Computed values

Crystal  Case  Method  Isotropic ¹⁷O hyperfine coupling a [MHz]  Axial ¹⁷O hyperfine coupling b (A∥ = a + 2b) [MHz]  Quadrupole coupling eQVzz/h of ¹⁷O [MHz]  Field-gradient asymmetry η  Net spin on the atom (in its Voronoi cell) [electrons]  Net s spin on the atom (in its PAW sphere) [electrons]
m-HfO₂  Sr at the Hf position neighboring Zr at the Hf position, charge -1, spin 1/2, about C1 symmetry, nucleus: O with 2 Hf at 2.03 to 2.10 Å, 1 O at 2.09 Å and 1 Sr at 2.37 Å, with the most spin  hybrid DFT (HSE06)  -53.4  -91.9  -9.31  0.29  0.565  0.010